Computed values

Ag$_{2}$CuAl$_{2}$ (010) (Imm2, no. 44), t$_{film}$ = 5.6 Å by PBEsol -> vacuum work function 4.30 eV
PtGeTe (001) (P2$_{1}$3, no. 198), t$_{film}$ = 9.4 Å by PBEsol -> vacuum work function 4.71 eV
Ta$_{3}$AsP$_{2}$ (11$\bar{2}$0) (P$\bar{6}$m2, no. 187), t$_{film}$ = 5.0 Å by r2SCAN -> vacuum work function 4.45 eV
Cs4RbCuSb2 (R-3m), (10-10) surface, 9.1 Å film by mBEEF -> vacuum work function 1.67 eV
HfZrAsP (11$\bar{2}$0) (P$\bar{6}$m2, no. 187), t$_{film}$ = 9.2 Å by MS1 -> vacuum work function 3.82 eV
ScGe$_{2}$Sb$_{3}$Te$_{8}$ (Cm, no. 8), sheet, number of layers: 1 by SG4 (remark: doubtful) -> vacuum work function 4.44 eV
WMo$_{2}$Ge$_{6}$ (010) (Fmmm, no. 69), t$_{film}$ = 8.2 Å by r2SCAN+rVV10 -> vacuum work function 4.57 eV
Hf3TiSe8, neutral Hf vacancy (site 2 of 2) in a sheet, 36-atom cell by r2SCAN -> vacuum work function 6.25 eV
Y$_{6}$C$_{2}$PS$_{3}$ (010) (C2/m, no. 12), t$_{film}$ = 5.6 Å by HSE06 -> vacuum work function 2.63 eV
CoPt$_{3}$Ni$_{3}$ (11$\bar{2}$0) (R3m, no. 160), t$_{film}$ = 5.3 Å by PBEsol -> vacuum work function 5.02 eV
Ir$_{2}$InGa (110) (P4/mmm, no. 123), t$_{film}$ = 10.5 Å by HSE06 -> vacuum work function 4.83 eV
ZrB12 (Fm-3m), (001) surface, 3.7 Å film by optB88-vdW -> vacuum work function 6.10 eV
HfNiP (P63/mmc), (11-20) surface, 3.7 Å film by PBEsol -> vacuum work function 4.28 eV
Sr4Mg3, (110) film, about 9 Å thick by LDA -> vacuum work function 1.73 eV
Co$_{7}$Ni$_{2}$ (10$\bar{1}$0) (P$\bar{3}$1m, no. 162), t$_{film}$ = 11.0 Å by PBEsol -> vacuum work function 4.60 eV
RhNi3Al4 (P4/mmm), (110) surface, 6.1 Å film by HSEsol (remark: doubtful: the k-mesh, or the interpolation on it, may be too coarse) -> vacuum work function 4.92 eV
Ta2CrS6 (C2/m), sheet, 1 layer by HSEsol (remark: doubtful: this k-mesh is coarse for a metal) -> vacuum work function 5.35 eV
BaNi$_{3}$ (10$\bar{1}$0) (R$\bar{3}$m, no. 166), t$_{film}$ = 11.7 Å by r2SCAN -> vacuum work function 3.11 eV
FrSnAs (10$\bar{1}$0) (P6$_{3}$mc, no. 186), t$_{film}$ = 11.0 Å by r2SCAN -> vacuum work function 2.62 eV
AgCuNiSn (010) (Ama2, no. 40), t$_{film}$ = 8.9 Å by HSEsol -> vacuum work function 4.49 eV
Au4Ag4Sn (I4/mmm), (110) surface, 12.6 Å film by HSE06 (remark: doubtful) -> vacuum work function 4.50 eV
WFe2Ni (I-4m2), (100) surface, 3.6 Å film by HSE06 -> vacuum work function 4.44 eV
Ta3TiC4, (11-20) film, about 8 Å thick ({110} on the underlying cubic axes), with V for the outermost Ta by r2SCAN -> vacuum work function 4.16 eV
Ca$_{2}$LaIr (001) (Pnma, no. 62), t$_{film}$ = 9.8 Å by PBEsol -> vacuum work function 2.72 eV